Formula  Space group  Theory  Remark  Alloy formation enthalpy from the C2 parent compounds BaCaN₄ and BaMgN₄ [meV atom⁻¹]
Ba₂CaMgN₈  C2  r²SCAN  doubtful: the cell and its end members may not have kept one structure  33.27